[PBEsol ΔSCF on r2SCAN+rVV10 geometries] bare NiSi(010), in the setting Pnma, whose b is the shortest axis, surface Ni atom (bonded to 6 Si, and to Ti of the adsorbate; 1.4 Å below the adsorbate-free surface's top heavy atom) beside intact adsorbed Ti(OMe)4, coverage 0.89 per nm² (remark: its lab check passed, but had no case like this; the thin slab distorts; the surface is metastable, as it has a lower form; partly dissociated, with a bond stretched by over 18%; its calibration, in a metal, may not carry over): Ni 2p3/2 core-level binding energy (CLBE, Fermi-level reference, aligned to one measured peak) = 853.43 eV
[r2SCAN ΔSCF on r2SCAN+rVV10 geometries] α-cristobalite SiO2(101) slab with single (Q3) silanols at a coverage of 4.9 nm⁻², Ni atom (in H3N2Ni; bonded to 2 N, and to 2 O of the surface) of the adsorbed product of the step O-Ni(acac)* + N2H4 → O-Ni(NHNH2)* + Hacac (earlier: Ni(acac)2 binds at O-H and loses acac as Hacac), adsorbate coverage of 0.61 per nm² (remark: its lab check passed, but had no case like this; its calibration, in a metal, may not carry over; the product may have lower forms; less sure, as electrons probably drifted into a level that the hole pulls down; functionals disagree widely; less sure for a transition metal in a compound): Ni 2p3/2 core ionization energy (relative to the vacuum level of the surface with no adsorbate, calibrated using one experimental peak) = 860.16 eV